Compound  Case  Functional  Remark  Arrhenius activation energy of the reaction from the adsorbed state (250 °C) [eV]  Log10 of the rate constant of the reaction from the adsorbed state in s⁻¹ (250 °C)  Log10 of the reverse rate constant in s⁻¹ (250 °C)  Log10 of the reaction probability per collision (250 °C)
methylated amorphous SiO2 as a model for SiOCH, with 2.8 Si–CH3 nm⁻² and 1.4 OH nm⁻²  reaction OH* + OctSH → C8H17S* + H2O (OctSH = 1-octanethiol), at a gas pressure of 10 Pa, in a 2.90 nm² simulation cell  transition-state theory on HSE06-D3(BJ)//r²SCAN+rVV10  r2SCAN+rVV10 missed its lab check on sticking probabilities; one patch of a glass that a learned potential made; the slab may have a lower form  1.54  -3.7  5.2  -13.8